DFT results

Within r2SCAN, a (11-20) slab of delafossite copper indium oxide (8.4 Å thick film) is found to have an electron affinity (EA) of 4.02 eV.

A film with its surfaces parallel to the (001) planes of titanium dioxide (TiO2) (with a thickness of about 14 Å) was studied in LDA, where its electron affinity (EA) equals 4.37 eV.

A (11-20) slab of ordered GaP0.25As0.75 [#160] (10.1 Å thick film) was studied in HSE03, where its electron affinity (EA) equals 4.00 eV.

A freestanding sheet of ordered WS0.5SeTe0.5 [#8] (1 monolayer) was studied in r²SCAN+D3(BJ) (remark: doubtful), where its electron affinity (EA) equals 3.34 eV.

A (010) slab of tantalum pentoxide (Ta2O5) [#65] (19.5 Å thick film) was studied in PBE, where its electron affinity (EA) equals 4.83 eV. Experimentally, Ta2O5 (phase not stated) has an electron affinity of 3.3 eV.

Within PBEsol, the (010) surface of Al5InAs6 [Cm] (6.1 Å film) is found to have an electron affinity (EA) of 5.07 eV.

Within PBE, the (100) surface of BiSi2NbO8 [I-4m2] (10.2 Å film) is found to have an electron affinity (EA) of 4.87 eV.

A (10-10) slab of wurtzite aluminum nitride (16.1 Å thick film) was studied in HSE06@PBE, where its electron affinity (EA) equals 2.47 eV. Experimentally, AlN (wurtzite, P63mc) has an electron affinity of 1.9 eV (298 K).

A freestanding sheet of Pt2Se4Te2Ti was studied in r2SCAN (remark: doubtful), where its electron affinity (EA) equals 4.37 eV.

Within vdW-DF-cx, a sheet of AuBr [P42/ncm] (1 layer) is found to have an electron affinity (EA) of 3.60 eV.

Within PBEsol+D3(BJ), a freestanding sheet of 1T-tin disulfide (1 monolayer) is found to have an electron affinity (EA) of 5.16 eV. Measurements on SnS2 (P-3m1) find an electron affinity of 4.16 eV (single crystal, 300 K, slight surface contamination, possible band bending, XPS and IPES).

Within r2SCAN, a neutral S antisite on the Pt site in a sheet of platinum disulfide (PtS2) (+2% in-plane biaxial strain, 36-atom supercell) is found to have an electron affinity (EA) of 4.84 eV.

Within PBEsol, a (311) slab of cubic strontium fluoride [#225] (8.8 Å thick film) is found to have an electron affinity (EA) of 0.64 eV.

Within PBE, a (010) slab of ordered NbAs0.5P0.5 [#44] (3.4 Å thick film) is found to have an electron affinity (EA) of 4.79 eV.

A (100) slab of tetragonal zirconium oxysulfide [#129] (7.2 Å thick film) was studied in LDA, where its electron affinity (EA) equals 4.41 eV.

The (110) surface of zinc-blende AlP [F-43m] (7.7 Å film) was studied in PBEsol+D3(BJ), where its electron affinity (EA) equals 4.67 eV.